Relaxed structures from a DFT study of Ga on Ge's site next to Si on Ge's site in GeO2 (P42/mnm)

They can include metastable forms, forms that only their symmetry keeps from distorting, and reference structures, such as a clean host or a free molecule. Many lattices were held, and may come from another functional. Learned potentials proposed many of the starting structures, and made any amorphous part.

A supercell with the defect (1 Ga, 46 Ge, 96 O and 1 Si atoms, charge +1, net moment 2 μB), relaxed in HSE06:
144
Lattice="0 8.8233 8.6103 8.8233 0 -8.6103 0 8.8233 -8.6103" pbc="T T T"
O 7.465 7.479 -14.361
Ge 8.82 8.811 -14.354
O 7.983 9.688 -12.926
Ge 6.639 11.039 -12.919
Ge 8.757 4.478 -11.547
O 7.456 7.492 -11.501
Ge 4.425 8.81 -11.5
Ge 8.82 8.824 -11.484
O 5.769 10.17 -11.487
O 7.473 11.886 -11.479
O 7.937 5.298 -10.127
Ge 6.616 6.618 -10.059
O 5.279 7.956 -10.053
O 7.967 14.091 -10.052
O 3.589 9.646 -10.036
O 7.967 9.669 -10.044
Ge 6.62 11.02 -10.046
O 5.255 12.367 -10.039
O 7.488 3.04 -8.607
Ge 4.419 4.411 -8.608
Ga 8.671 4.563 -8.565
O 5.796 5.744 -8.599
O 7.49 7.439 -8.599
O 3.075 7.469 -8.609
Ge 4.457 8.777 -8.604
O 5.766 10.16 -8.609
O 7.467 11.88 -8.614
Ge 8.82 13.238 -8.621
O 7.978 0.861 -7.173
Ge 6.628 2.22 -7.177
O 5.278 3.564 -7.167
O 3.561 5.263 -7.176
Ge 2.213 6.612 -7.176
O 0.863 7.975 -7.18
O 5.279 7.955 -7.162
O 3.588 9.647 -7.179
O 7.972 9.674 -7.176
Ge 2.291 10.944 -7.162
Ge 6.623 11.022 -7.176
O 5.259 12.371 -7.18
O 7.967 14.091 -7.188
Ge 6.613 15.444 -7.179
Ge 6.625 6.61 -7.143
O 7.956 5.28 -6.988
O 1.36 10.171 -5.751
O 3.063 11.875 -5.751
O 5.756 14.593 -5.751
O 5.788 1.378 -5.741
O 3.055 3.064 -5.737
O 7.547 3.111 -5.748
Ge 4.41 4.414 -5.735
Si 8.761 4.474 -5.655
O 1.353 5.764 -5.743
O 5.73 5.786 -5.715
O 3.066 7.468 -5.737
O 7.448 7.505 -5.714
Ge 4.426 8.809 -5.717
Ge 8.821 8.825 -5.735
O 5.767 10.169 -5.737
O 7.471 11.882 -5.743
Ge 4.423 13.238 -5.743
O 0.812 12.424 -4.353
O 7.947 14.111 -4.355
O 5.277 3.559 -4.305
O 3.548 5.252 -4.293
O 7.973 5.262 -4.329
Ge 2.21 6.611 -4.304
Ge 6.61 6.625 -4.298
O 0.853 7.961 -4.305
O 5.261 7.973 -4.282
O 3.551 9.684 -4.305
O 7.983 9.687 -4.294
Ge 6.623 11.025 -4.304
Ge 2.182 11.052 -4.308
O 5.273 12.382 -4.305
O 3.546 14.075 -4.315
Ge 2.195 15.419 -4.309
Ge 6.6 15.458 -4.319
O 5.258 16.8 -4.328
O 3.057 3.054 -2.855
Ge 4.423 4.414 -2.866
O 1.35 5.735 -2.856
O 5.769 5.76 -2.866
O 3.05 7.464 -2.866
O 7.475 7.466 -2.866
Ge 4.4 8.835 -2.865
Ge 8.821 8.812 -2.866
O 1.339 10.191 -2.879
O 5.77 10.185 -2.866
O 3.043 11.896 -2.879
O 7.499 11.885 -2.856
Ge 0.001 13.234 -2.871
Ge 4.411 13.238 -2.874
O 1.349 14.585 -2.869
O 5.743 14.602 -2.891
O 3.064 16.29 -2.877
O 0.874 3.537 -1.474
Ge 2.295 2.117 -1.433
O 3.557 5.26 -1.432
Ge 2.208 6.625 -1.422
Ge 6.613 6.621 -1.435
O 0.851 7.964 -1.438
O 5.261 7.973 -1.437
O 3.552 9.683 -1.436
O 7.974 9.678 -1.432
Ge 2.203 11.032 -1.435
Ge 6.61 11.026 -1.423
O 0.853 12.382 -1.439
O 5.27 12.384 -1.438
O 3.566 14.091 -1.434
Ge 2.215 15.439 -1.435
O 0.867 16.803 -1.429
O 1.343 1.386 0.01
O 3.025 3.069 0.01
Ge 4.418 4.423 0.002
O 1.371 5.745 0.004
O 5.761 5.768 -0.001
O 3.06 7.478 0.007
O 7.467 7.474 -0.001
Ge 0 8.816 0.002
Ge 4.409 8.825 0.001
Ge 8.811 8.816 0.002
O 1.353 10.171 -0.001
O 5.757 10.174 0.006
O 3.064 11.882 0
O 1.355 14.591 -0.004
O 3.55 5.257 1.438
Ge 2.191 6.606 1.434
O 0.847 7.957 1.444
O 5.259 7.975 1.44
O 3.554 9.681 1.44
Ge 2.204 11.031 1.433
O 0.854 12.381 1.422
O 0.832 3.577 1.614
Ge 0.002 13.233 2.841
O 1.301 5.689 2.864
O 3.034 7.447 2.869
Ge 4.401 8.834 2.862
O 1.348 10.18 2.874
O 0.852 7.958 4.305
O 3.554 9.681 4.303
Ge 2.193 11.042 4.303
O 0.838 12.396 4.298
O 1.357 10.178 5.756
